First-principles data

With r2SCAN+rVV10, we obtain for a Cl atom (in ClOS; bonded to S, and to Hf of the surface) of reacted SOCl2 (split into ClOS (on Hf and O) and Cl (on Hf)) on hydroxylated monoclinic HfO2(-111), with 2.3 terminal OH and 2.3 bridging OH per nm² (coverage 0.76 per nm²) (remark: other products may be lower) a bond length Cl-S of 2.36 Å, a bond length Cl-Hf (to the surface) of 2.72 Å and a height above the adsorbate-free surface's top heavy atom of 0.9 Å. Calculations on a suspended 0.59 nm diameter [100]-oriented nanowire of TiN [Fm-3m] (12 atoms per repeat, as Ti6N6, 300 K, current along the wire) with RPBE on rescaled r2SCAN geometries (remark: not checked against measurements) yield a ballistic conductance (Fermi level shifted by -0.2 eV) of 4.07 G₀, a ballistic conductance (Fermi level shifted by -0.1 eV) of 4.84 G₀, a ballistic conductance (Fermi level shifted by +0.1 eV) of 4.20 G₀ and a ballistic conductance (Fermi level shifted by +0.2 eV) of 3.81 G₀.